Simulation summary

substitutional N on an O site near the amorphous SiO2/amorphous InGaZnO4 interface (6.5 angstroms inside the InGaZnO4 (amorphous) from interface 1) was studied in r2SCAN meta-GGA (remark: one site in one model; a metastable level in HSE06; the glass itself may hold the carrier; includes a wider rearrangement of the stack; an unsure charge correction; the same calculation in HSE06 missed its lab check), where its E(+3/+2) − EV, with EV of amorphous InGaZnO4 equals 1.06 eV.